At the vdW-DF level, zinc-blende MgSe (space group F-43m) (+1.5% biaxial strain in the (001) plane) shows a strain energy of 1.835 meV atom⁻¹ and an avg. in-plane stress (+ = tension) of 0.684 GPa. According to r²SCAN+rVV10, In₄AlPAs₄ (space group #160) has a ΔH_f of -0.4 eV per atom. According to r²SCAN+rVV10, TaSe₂F (space group #74) has an electronic DOS in a window of about ±0.2 eV centered on the Fermi energy of 0.187 states/eV per atom. At the r²SCAN level, Ta₃In (space group #123) (+2.4% strain applied along the [001] axis) shows a unit-cell parameter a of 3.407 angstrom, a unit cell dimension c of 6.505 angstrom, a ρ_calc of 14.46 g/cm³, a mean nearest-neighbor separation of 2.868 angstrom, a min. In–1NN distance of 2.993 angstrom and a d_max from In to its first coordination shell of 3.407 angstrom. At the LDA level, Ta₂Nb₂Pt (space group #8) shows an electronic DOS in a window of about ±0.2 eV centered on the Fermi energy of 0.771 states/eV per atom. According to LDA, ZrPtAg2 (space group Cmcm) (remark: doubtful: it includes the strain energy of another functional's geometry) has a ΔH_f of -0.4 eV per atom. According to PET-OMAD-S (machine-learned potential), CuPt-ordered GaAlAs₂ (external pressure of 1.5 GPa) has a mean atomic volume of 22 A^3/atom. According to HSE12s+SOC, RbTlSe (space group #160) (remark: without LO-TO splitting) has a highest phonon wavenumber at q = 0 (without LO–TO splitting) of 132 cm-1. According to r²SCAN, CdAlGeN₃ (space group #4) has a conduction-band effective mass of 0.24 m0. At the evGW0@r²SCAN level, SrZrN₂ (space group #129) shows a calculated smallest direct gap of 2.395 eV. According to r²SCAN, CsInW₂O₈ (space group #164) ((10-10) in-plane biaxial strain of -2%) has a unit cell dimension c of 7.959 angstrom, a ρ_calc of 5.184 g/cm³, a mean nearest-neighbor separation of 1.913 angstrom, a min. In–1NN distance of 2.121 angstrom, a d_max from In to its first coordination shell of 2.132 angstrom and a relative change in the (10-10) interplanar spacing of 1.271 %. According to MS-B86bl, Hf₂TiPt₉ (space group #164) has a mean atomic volume of 15 A^3/atom. According to HSE, TeO₂ (space group #43) (external pressure of 5 GPa) has a calculated bandgap energy of 4.5 eV. When TeO2 (amorphous) at ambient pressure is measured, the optical gap is 3.44 eV. At the mBEEF level, Al₂C (space group #194) shows an electronic DOS in a window of about ±0.2 eV centered on the Fermi energy of 0.048 states/eV per atom. According to HSE, PbTi₂O₅ (space group #59) (external pressure of 1.5 GPa) has a calculated smallest direct gap of 3.779 eV. According to evGW0@r²SCAN, Ga2S3 (space group Pbcn) has a calculated bandgap energy of 1.7 eV. When Ga2S3 (Cc) is measured, the band gap is 2.8 eV. According to GGA-PBEsol, NbRh2Al (space group P4/mmm) (remark: without LO-TO splitting) has a highest phonon wavenumber at q = 0 (without LO–TO splitting) of 341 cm-1. According to r²SCAN, ScBi₂S₄Br (space group #12) has a minimum optical phonon frequency ω_min at the Γ point (imaginary modes negative) of 41.01 cm-1. At the HSE level, FePS (space group #14) shows a calculated bandgap energy of 1.3 eV. Measurements on it find a band gap of 0.25 eV (arsenopyrite type, ceramic, thermal gap, from data above 500 K, resistivity versus temperature). According to GGA-PBEsol, V₂PdAsS₄ (space group #164) has an electronic DOS in a window of about ±0.2 eV centered on the Fermi energy of 0.465 states/eV per atom, a Voigt–Reuss–Hill shear modulus of 44.29 GPa, a polycrystalline Young's modulus (Hill) of 117.2 GPa, an elastic stiffness constant C11 of 169.5 GPa, an elastic stiffness constant C12 of 58.73 GPa and an elastic stiffness constant C13 of 58.20 GPa. According to SOGGA, MgBe₂ZnS₄ (space group #111) (remark: without LO-TO splitting) has a highest phonon wavenumber at q = 0 (without LO–TO splitting) of 565 cm-1. At the rVV10 level, Sc₄Se₃SCl₄ (space group #42) (remark: doubtful) shows a directionally averaged hole effective mass (harmonic mean) of 0.591 m0. According to GGA-PBEsol, YZrIn₄ (space group #216) has a calculated bandgap energy of 0.0 eV. According to r²SCAN, Mg₂Zn₃Se₄Te (space group #160) (-2.4% strain applied along the [1-100] axis) has a minimum optical phonon frequency ω_min at the Γ point (imaginary modes negative) of 27.34 cm-1. At the LDA level, Al₄SbAs₃ (space group #4) (remark: doubtful: it includes the strain energy of another functional's geometry) shows an excess enthalpy over a mechanical mixture of Pa-3 AlAs and Pa-3 AlSb of 17.37 meV atom⁻¹. According to PET-MAD-S 1.6 (machine-learned potential), Mg₂CdHgS₂Se₂ (space group #25) ((010) in-plane biaxial strain of -1.5%) has a strain energy of 2.947 meV atom⁻¹ and an avg. in-plane stress (+ = tension) of -1.190 GPa. At the GGA-PBEsol level, HfTiMoZn (space group #99) shows a bulk modulus of 138 GPa. At the GGA-PBEsol level, NaSrSb (space group F-43m) shows a minimum optical phonon frequency ω_min at the Γ point (imaginary modes negative) of 126.9 cm-1, a ⟨ε_∞⟩ of 6.803, an average lattice thermal conductivity at 300 K of 2.778 W/mK, a mean κ_lat of the monoisotopic crystal at T = 300 K of 2.785 W/mK, a directionally averaged long-wavelength refractive index of 2.608 and a birefringence (n_e − n_o) of 0.000. At the GGA-PBEsol level, TaPt₅ (space group #65) (external pressure of 8 GPa) (remark: without LO-TO splitting) shows a highest phonon wavenumber at q = 0 (without LO–TO splitting) of 194 cm-1. According to PET-OMat-S (machine-learned potential), Ca4GeAs (space group P4/mmm) (remark: without LO-TO splitting) has a highest phonon wavenumber at q = 0 (without LO–TO splitting) of 201 cm-1. At the r²SCAN level, Na₂SnGeCl₆ (space group #146) (under uniaxial strain of -1.5% in the [1-100] direction, other dimensions fixed) (remark: without LO-TO splitting) shows a highest phonon wavenumber at q = 0 (without LO–TO splitting) of 294 cm-1. At the GGA-PBEsol level, CsAlC₂S₅O (space group #1) shows a speed of sound (shear waves, polycrystal) of 2.204 km/s and a Debye temperature from elastic wave velocities of 264.0 K.